## SrPt2Al3 in C2/m, No. 12
r2SCAN results
dNN(Pt–Al): 2.41 angstrom
dNN(Sr–Pt): 3.21 angstrom

## ZnMoF6 in P-31c
HSE06 results
max abs(m) in Mo atomic spheres: 1.12 μB

## La2ScIn in P21/m, No. 11
r2SCAN results
volume: 31 Å³/atom

## K3Na2InBr6 in C2/m, No. 12
r²SCAN+rVV10 results
EFG Vzz (Na): 0.164 ×10²¹ V/m²
ηQ(Na): 0.69
Na quadrupolar coupling constant CQ (absolute value): 0.413 MHz
highest-frequency Na NQR line: 0.222 MHz
EFG Vzz (In): -1.33 ×10²¹ V/m²
ηQ(In): 0.68

## V5PdPt4 in P4/mmm
r2SCAN results
density of states at the Fermi level with spin-orbit coupling: 0.74 per eV per atom

## Ba2In5P5 in Pnma, No. 62
r²SCAN+rVV10 shifted to the HSE06 gap results
calculated optical absorption onset relative to Eg: 0.36 eV
direct-transition absorption onset at α = 10 × 10⁴ cm⁻¹: 2.10 eV
α at 589 nm (direct transitions only): 10 per μm
theoretical maximum power conversion efficiency of a 0.5 μm thick solar cell from direct absorption: 20.8 %

## LiSr4B3N6 in Im-3m
r2SCAN results
average QTAIM atomic volume of Li: 3.5 Å³
average QTAIM atomic volume of Sr: 17.4 Å³
average QTAIM atomic volume of B: 3.7 Å³
average QTAIM atomic volume of N: 20.4 Å³

## AgUCl6 in C2/m, No. 12
r²SCAN+rVV10 shifted to the HSE06 gap results
calculated optical absorption onset relative to Eg: 0.06 eV
direct-transition absorption onset at α = 10 × 10⁴ cm⁻¹: 2.69 eV
α at 589 nm (direct transitions only): 0.00 per μm
theoretical maximum power conversion efficiency of a 0.5 μm thick solar cell from direct absorption: 11.4 %

## ZrReSi in P-62m, No. 189
r2SCAN results
ε2^inter(3 eV): 22
ε2^inter(5 eV): 12

## Ba2Ca in Pnma, No. 62
r2SCAN results
Ba 5p orbital occupancy per atom: 6.0
mean energy of the filled barium 5p states measured from the Fermi level: -14.61 eV

## La2PtAu in P21/m
r2SCAN results
elastic stiffness C46: -0.6 GPa

## YMnW2O8 in P-1, No. 2
r²SCAN+U results
average electron effective mass: 5.60 m_e

## HfZr2Ni4Sb4 in I-42m, No. 121
HSE06 results
calculated minimum direct energy gap: 1.38 eV
calculated band gap including spin-orbit coupling: 0.82 eV
calculated direct band gap with SOC: 1.33 eV

## Bi2MgO4 in C2/m, No. 12
r2SCAN results
G-modulus: 34.7 GPa
modulus of elasticity in tension: 87.1 GPa
Poisson's ratio ν: 0.25
calculated density: 7.99 g/cm^3
bulk modulus of elasticity: 56.4 GPa
universal anisotropy index A^U: 1.5

## BaMg2Au2 in I4/mmm
r2SCAN results
ΔHf: -0.7 eV atom⁻¹

## Ta6Si5 in Ibam, No. 72
r2SCAN results
real relative permittivity (n² − k²) at 633 nm: 2.6
imaginary dielectric function ε2(633 nm): 19